pristine p(2×2)-reconstructed Si(100) with buckled dimers, N atom (bonded to 2 H and C, and to Si of the surface) of intact adsorbed tBuNH2, coverage 0.85 per nm²
functional: r²SCAN ΔSCF on r²SCAN+rVV10 geometries
N 1s core-electron binding energy (CEBE) from the adsorbate-free substrate's vacuum level on a scale anchored to one measured line: 405.98 eV

a-Ga-Zn-O (cation ratio Ga:Zn = 1:2), O atom (bonded to 1 Ga and 2 Zn at 1.83 to 1.93 Å), defect-free, quenched sample 1
functional: LAK on r²SCAN geometries
remark: such values missed their lab check; a learned potential made the glass
¹⁷O C_Q: 4.46 MHz